{"formula": "Ge(100)-(2×1) with H-Ge-Ge-H dimers versus OH-terminated amorphous SiO2 (4.1 groups/nm²)", "case": "initial uptake of MoOCl4 with no inhibitor, precursor at 10 Pa", "xc": "transition-state theory on HSE06-D3(BJ)//r2SCAN+rVV10 (no better than guessing on published processes)", "remark": "r2SCAN+rVV10 missed its lab check on sticking probabilities; first steps on ideal surfaces, not a film's selectivity; one patch of a glass that a learned potential made; the limits are for a further step that takes 1 s or no time; the slab has a lower form; this approach missed its lab check on selectivity; uptake on H-terminated Ge may be too low", "lower limit of log10 of the uptake rate on H-terminated Ge over that on SiO2 (250 °C)": -0.8, "upper limit of log10 of the uptake rate on H-terminated Ge over that on SiO2 (250 °C)": 0.3}